Calculated properties

Crystal, Symmetry, Case, Theory, E_vac − E_VBM [eV], measured
BaSrO4, No. 12, (100)-oriented surface, DFT (r2SCAN), 4.79, -
NaSr4GaAs2Te3, P21/c, (203) surface, DFT (r2SCAN), 4.10, -
LaBa4SbSe4, No. 87, (310)-oriented surface, r2SCAN+rVV10, 3.49, -
thorium hafnium oxide ThHfO4, No. 88, (112)-oriented surface, r2SCAN+rVV10, 6.22, -
NaKGe2O5, No. 14, (001)-oriented surface, DFT (r2SCAN), 4.80, -
barium strontium tin selenide BaSrSn2Se4, No. 3, (100)-oriented surface, r2SCAN+rVV10, 4.88, -
hafnium nitride Hf3N4, No. 13, (121)-oriented surface, DFT (r2SCAN), 4.38, -
Cd5O10P2, No. 14, (001)-oriented surface, r2SCAN+rVV10, 6.24, -
copper beryllium gallium selenide CuBeGaSe3, No. 9, (010)-oriented surface, r2SCAN+rVV10, 5.16, -
chromium niobium oxide CrNbO4, No. 109, (100)-oriented surface, DFT (r2SCAN), 6.43, -
magnesium zinc fluoride Mg3Zn7F20, No. 65, (100)-oriented surface, DFT (r2SCAN), 8.66, -
Ba3Sc2Te2O12, P-4m2, (001) surface, DFT (r2SCAN), 5.53, -
calcium niobium oxide Ca2NbO4, No. 61, (001)-oriented surface, DFT (r2SCAN), 1.06, -
La3NTe3, No. 62, (010)-oriented surface, r2SCAN+rVV10, 4.88, -
titanium tantalum oxide TiTaO4, No. 10, (001)-oriented surface, r2SCAN+rVV10, 4.81, -
TiGeTe4, No. 36, (010)-oriented surface, r2SCAN+rVV10, 4.76, -
wurtzite AlSb, P63mc, (10-10) surface, DFT (r2SCAN), 5.04, AlSb (F-43m): ionisation energy = 5.2 eV
Ga2BaSe3S, No. 40, (110)-oriented surface, DFT (r2SCAN), 6.12, -
thorium hafnium tantalum nitride ThHfTa2N6, No. 26, (010)-oriented surface, DFT (r2SCAN), 5.22, -
FeSiAsP, No. 62, "(100)-oriented surface, spin polarisation off", DFT (r2SCAN), 5.33, -
Ga2ScAu2AgO6, No. 12, (100)-oriented surface, DFT (r2SCAN), 5.14, -
Cs2Sr4Te5, P-3m1, (0001) surface, r2SCAN+rVV10, 1.26, -
corundum-type Mg4Ta2O9, P-3c1, (0001) surface, DFT (r2SCAN), 5.65, -
calcium titanium oxide Ca3TiO5, No. 123, (110)-oriented surface, DFT (r2SCAN), 5.67, -